| crystal | space group | case | functional | remark | result |
|---|---|---|---|---|---|
| monoclinic K2NaGaAs2 | C2/c, #15 | gallium-site mercury (HgGa), 1/4 substitution | GGA-PBEsol | - | substitution energy 1.3 eV |
| (001) monoclinic NiFe surface | P2/m, #10 | film 14.4 angstroms in thickness | GGA-PBE | - | magnetic moment 1.7 μB/atom |
| monoclinic Ti3Ni3Al2 | Pm, #6 | nickel-site copper (CuNi) (site 2 of 3), dopant: Cu, 16.7% | GGA-PBEsol | - | lattice constant a 5.127 Å; lattice constant b 4.180 Å; lattice constant c 5.305 Å; mean distance from the doped site to its 14 nearest neighbours 2.784 Å; change in volume per atom 1.232 % |
| mohite (dicopper tin trisulfide) | - | (010) surface, film 16.9 angstroms in thickness | r²SCAN | doubtful: it includes the strain energy of another functional's geometry | surface energy 0.5 J/m2 |